Simulation summary

* Cs2Sc18S21 (cesium scandium sulfide) [P-62m]: r²SCAN+rVV10 net spin moment 0.00 Bohr magnetons per atom
* NiAs-type niobium(II) sulfide, (10-12) surface plane: DFT-r2SCAN workfunction 3.62 eV
* Pt2Si3 (platinum silicide) [P-4m2]: DFT-r2SCAN net spin moment 0.00 Bohr magnetons per atom
* wurtzite-derived zinc antimony nitride: DFT-r2SCAN G 70 GPa, Young's modulus 181 GPa
* Hf7TeO16 [P1], O vacancy: the study of a defect in HSE06 (with r²SCAN's lattice and size correction) HSE06 donor ionization energy 2.60 eV, depth of the deepest anion vacancy level from the nearest band edge (HSE06) 1.72 eV
* CsCdZn3Ga3Al2Te3Se9 [P1]: derived from HSE06, and from the study of doping limits (r²SCAN+rVV10, against HSE06's band edges) energy difference between the n-type and p-type doping limits 0.60 eV
* GaZr4N4 [P4mm]: DFT-r2SCAN ΔHf -1.65 eV/atom
* AgBr [Cmcm]: rev-vdW-DF2 net spin moment 0.00 Bohr magnetons per atom